DFT results

| compound | space group | system | functional | E_vac − E_VBM [eV] |
|---|---|---|---|---|
| AgCu2SbSe4 | I-42m | (001) surface | r²SCAN | 5.10 |
| BaAs₂O₆ (021) | No. 15 | - | r²SCAN | 7.21 |
| Ba₂CoO₄ (001) | No. 62 | - | r²SCAN | 3.41 |
| TlP₅ (010) | No. 26 | - | r²SCAN | 4.83 |
| MgHgSn₂P₄ (100) | No. 82 | - | r²SCAN+rVV10 | 5.30 |
| Cu₂HgGeS₄ (010) | No. 7 | - | r²SCAN | 5.03 |
| K₂C₂ (112) | No. 142 | - | r²SCAN+rVV10 | 3.54 |
| Rb2HgSnTe4 | I-42m | (110) surface | r²SCAN+rVV10 | 3.40 |
| La₄AgO₇ (121) | No. 2 | - | r²SCAN | 4.79 |
| MgCdBr₄ (100) | No. 12 | - | r²SCAN | 7.54 |
| ilmenite MgTiO₃ (10-14) | - | - | r²SCAN+U | 7.16 |
| BiCuOS (102) | No. 129 | - | r²SCAN+rVV10 | 4.10 |
| Tl₆SnBr₈ (0001) | No. 148 | - | r²SCAN+rVV10 | 5.50 |
| ScIn3S6 | I41/amd | (001) surface | r²SCAN | 6.19 |
| PtCr₂O₈ (0001) | No. 147 | nonmagnetic calculation | r²SCAN+rVV10 | 8.58 |
| AlTeI | Pnma | (010) surface | r²SCAN+rVV10 | 6.15 |